Task: estimate the AM05 result for a neutral Sc antisite on the Co site in Sc$_4$RuCo (I422) (24-atom supercell, elemental reference states) (remark: doubtful: it includes the strain energy of another functional's geometry).
Answer: E$_{form}$ 1.58 eV

Q: What does PET-MAD-S 1.6 (machine-learned potential) give for Ca$_6$MoWO$_{12}$ (R$\bar{3}$)?
A: The G$_{VRH}$ is 48.22 GPa, the Young's modulus (Voigt–Reuss–Hill average) is 126.8 GPa, the single-crystal elastic constant C11 is 194.2 GPa, the single-crystal elastic constant C12 is 72.33 GPa, the single-crystal elastic constant C13 is 84.19 GPa and the single-crystal elastic constant C33 is 156.4 GPa.

Task: estimate the r2SCAN0 result for Rb2Sb2SSe3 (P1).
Answer: calculated width of the largest electronic gap close to E$_F$ 3.007 eV and calculated HOMO-LUMO energy gap ΔE$_{HL}$ 3.007 eV

Task: estimate the PBEsol result for Pt$_2$Au$_3$Ag$_2$ (C2/m).
Answer: lowest ω$_{opt}$(Γ) (< 0 if imaginary) 57.33 cm^-1

Task: estimate the r2SCAN+rVV10 result for a neutral vacant vanadium site in V$_2$MoGe$_6$ (C222) (periodic cell with 36 atoms).
Answer: average DOS within approximately ±0.4 eV of the Fermi level 0.434 states/eV per atom

Task: estimate the PBEsol result for β-MoNi$_4$.
Answer: average DOS within approximately ±0.2 eV of the Fermi level 1.030 states/eV per atom

Task: estimate the HSE06 result for the (100) surface of CoCrAs2 (Pmn21) (3.5 Å film).
Answer: calculated VBM–CBM gap 0.00 eV

Task: estimate the HSE06 result for CdGeO$_3$(001) surface (C2/c) (5.3 Å thick film).
Answer: surface formation energy 0.75 J/m^2

Task: estimate the r²SCAN result for the (11-20) surface of HfTiN2 (P63/mmc) (4.6 Å film).
Answer: average DOS within approximately ±0.2 eV of the Fermi level 0.557 states/eV per atom

Task: estimate the PET-MAD-S 1.6 (machine-learned potential) result for Mg$_{10}$NiRh$_7$Bi$_2$ (Imm2) (pair arrangement: intermediate).
Answer: pair interaction energy E$_{int}$ (negative values indicate attraction) 0.008 eV

Task: estimate the PBEsol result for a (100)-oriented film of Ba$_2$Cu$_2$O$_3$ (about 13 Å thick, orientation given in the ordered crystal's axes, with strontium in place of the outermost barium).
Answer: E$_{vac}$ − E$_{VBM}$ 3.81 eV

Q: What does r2SCAN+D3(BJ) give for a neutral F interstitial in Nb$_2$WMoSe$_8$ (P$\bar{6}$m2) (periodic cell with 36 atoms) (remark: doubtful: the result may have an error that comes from the set-up or the analysis)?
A: The greatest distance moved by any host atom is 2.926 Å.

Task: estimate the PBEsol result for Ca$_2$O$_2$Cl$_3$(010) surface (C2/m) (10.0 Å thick film).
Answer: surface formation energy 0.40 J/m^2

Q: What does HSE06 give for NiAu$_2$CuSn$_2$ (Immm) (remark: doubtful: it includes the strain energy of another functional's geometry)?
A: The formation enthalpy is -0.10 eV per atom.

Task: estimate the r²SCAN result for substitutional Cu on the Pt site in CrIrPt$_2$ (P4/mmm) (sublattice concentration 1/16).
Answer: average DOS within approximately ±0.4 eV of the Fermi level 0.961 states/eV per atom, spin polarization around the Fermi energy 45.96 %, net spin magnetisation per cell 20.16 μB and largest on-site spin moment 2.997 μB

Task: estimate the vdW-DF-cx result for Sb substituting for P in SrAgP (P63/mmc) (1 in 8).
Answer: calculated HOMO-LUMO energy gap ΔE$_{HL}$ 0.063 eV

Q: What does PET-OMat-S (machine-learned potential) give for a neutral Ti vacancy in TiMn2 (Fd-3m) (24-atom cell, Mn-rich)?
A: The E$_{form}$ is 3.01 eV.

Task: estimate the GW (G0W0@PBEsol) result for MgLaNO (Pca2$_1$).
Answer: calculated lowest direct bandgap 2.470 eV

Task: estimate the r²SCAN result for a neutral vacant Ga site (site 2 of 5) in InGa$_5$PAs$_5$ (Pm) (24-atom supercell, elemental reference states) (remark: doubtful).
Answer: E$_{form}$ 3.60 eV

Task: estimate the HSEsol result for MgHgZn$_2$S$_4$(11$\bar{2}$0) surface (R3m) (3.9 Å thick film).
Answer: conduction band minimum below the vacuum level 3.31 eV

Task: estimate the LDA result for a neutral vacant Cu site (next to 6 Cu and 6 Pt) in Pt$_7$Cu$_5$ (Pmm2) (Cu-rich limit, 36-atom supercell) (remark: doubtful: it includes the strain energy of another functional's geometry).
Answer: E$_{form}$ 1.66 eV

Task: estimate the HSE06 result for PbHfO$_3$(11$\bar{2}$0) surface (R$\bar{3}$) (5.6 Å thick film).
Answer: E$_{vac}$ − E$_{VBM}$ 6.07 eV

Task: estimate the PBEsol result for substitutional As on the Zn site (site 1 of 8) in ZnS (P3m1) (sublattice concentration 1/24).
Answer: net spin magnetisation per cell 1 μB and largest on-site spin moment 0.317 μB

Task: estimate the HSE12 result for YWN$_3$ (Ama2).
Answer: calculated lowest direct bandgap 3.075 eV